Simulation summary

formula & symmetry & case & theory & remark & result & experiment \\
\hline
Be$_2$Zn$_3$SSe$_4$ & I$\bar{4}$m2, #119 & (100) face, 7.6 Å film & r2SCAN & - & E$_{vac}$ − E$_{VBM}$ 5.87 eV & - \\
Sc$_2$BiSe & R3m, #160 & (11$\bar{2}$0) face, 3.9 Å film & PET-OMAD-S (machine-learned potential) & - & surface formation energy 0.78 J m-2 & - \\
copper germanium telluride & Cm, #8 & Zn-on-Ge substitution (ZnGe), 1 in 5 & PBEsol & - & mean density of states in a window of roughly ±0.4 eV centred on E$_F$ 0.292 states/eV per atom & - \\
TiSb2P2 & Amm2 & - & r2SCAN & - & bulk modulus K 77 GPa & - \\
VW2Si6 & C222 & (001) surface, 12.9 Å film & TASK & - & workfunction 3.92 eV & - \\
palladium silicide & Fm$\bar{3}$m, #225 & (311) face, 11.9 Å film & HSE06 & - & calculated band gap 0.00 eV & bulk Pd2Si (P-62m): band gap = 0 eV (a metal, no gap) \\
gadolinium oxide & - & thin (11$\bar{2}$0)-oriented layer, about 7 Å thick, with La for the outermost Gd & r2SCAN & - & electron affinity (EA) 0.81 eV & - \\
Pd$_5$S$_2$ & P$\bar{1}$, #2 & neutral vacancy on the Pd sublattice (VPd) (3-fold site), 28-atom cell, S-rich & MS-B86bl & doubtful: it includes the strain energy of another functional's geometry & E$_f$ 0.23 eV & - \\
HfZr$_3$Nb & P$\bar{1}$, #2 & - & r2SCAN-L & - & mean density of states in a window of roughly ±0.2 eV centred on E$_F$ 1.251 states/eV per atom & - \\
As2Se3 & C2/m & W substituting for As (3-fold site), 1 in 12 & HSE06 & - & calculated widest gap in the density of states around E$_F$ 0.508 eV; calculated HOMO-LUMO gap 0.508 eV; total spin magnetic moment of the cell 3 μ_B; highest spin magnetic moment among all atomic sites 1.793 μ_B & undoped As2Se3 (amorphous): optical gap = 1.76 eV (298 K, Tauc gap) \\
MnFeSn$_4$ & I422, #97 & - & r2SCAN+rVV10 & - & mean density of states in a window of roughly ±0.4 eV centred on E$_F$ 0.509 states/eV per atom; degree of spin polarisation around E$_F$ -19.30 %; highest spin magnetic moment among all atomic sites 3.354 μ_B & - \\
Ti$_3$Nb$_3$Ir$_2$ & Pmm2, #25 & neutral vacancy on the Ir sublattice (VIr) (site 1 of 2), 32-atom cell, from the pure elements & PET-OMAD-S (machine-learned potential) & - & E$_f$ 4.54 eV & - \\
Ba$_3$Pd$_3$GaSi$_2$Ge$_6$ & Fmm2, #42 & - & r2SCAN & - & cell volume per atom 21.4 A^3/atom & - \\
Mg2BeCdS4 & R3m & Mn substituting for Cd (site 1 of 2), 1 in 6 & SevenNet-0+D3(BJ) (machine-learned potential) & - & ΔE$_{sub}$ -0.37 eV & - \\
Ag$_3$MnF$_7$ & Cm, #8 & (010) face, 3.5 Å film & PBEsol & - & highest spin magnetic moment among all atomic sites 2.416 μ_B & - \\
ZrTi2Te4 & C2/m & - & r2SCAN & - & cell volume per atom 25.7 A^3/atom & - \\
TaMnRuGa & F$\bar{4}$3m, #216 & - & PET-OMat-S (machine-learned potential) & - & E$_f$ -0.34 eV/atom & - \\
HfZrN & P2/m, #10 & - & PET-OMAD-S (machine-learned potential) & - & bulk modulus K 157 GPa & - \\
Ga2Al5As7 & Cm & neutral Al vacancy (site 2 of 5), 42-atom cell, from the pure elements & SOGGA & doubtful: it includes the strain energy of another functional's geometry & E$_f$ 3.93 eV & - \\
PtAu$_3$ & P4/mmm, #123 & (110) face, 8.1 Å film & r2SCAN & - & mean density of states in a window of roughly ±0.2 eV centred on E$_F$ 0.390 states/eV per atom & - \\
Pt4AuCu & P4/mmm & neutral Au vacancy, 24-atom cell, from the pure elements & r2SCAN & - & E$_f$ 0.83 eV & - \\
HfCoSi & P4/nmm & neutral Si-on-Co antisite, 24-atom cell & r2SCAN+rVV10 & - & mean density of states in a window of roughly ±0.4 eV centred on E$_F$ 0.510 states/eV per atom & - \\
BaO3 & Aea2 & (010) surface, 3.6 Å film & HSE06 & - & ⟨d$_{NN}$⟩ 1.730 Å; slab thickness d between the centres of the outermost atoms 1.855 Å; min. internuclear distance 1.429 Å & - \\
Ca$_4$GeS$_5$ & - & thin (100)-oriented layer, about 9 Å thick (on the ordered crystal's own axes) & HSE06 & - & calculated band gap 3.06 eV & - \\